DFT results

| crystal | symmetry | system | theory | remark | computed least direct gap [eV] |
|---|---|---|---|---|---|
| PbLi2GeS4 | I-42m, #121 | single point on the r2SCAN geometry | DD-RSH-CAM with spin-orbit coupling | - | 2.54 |
| CoHoO3 | Pnma, #62 | - | r2SCAN0 | 4f levels left out | 4.63 |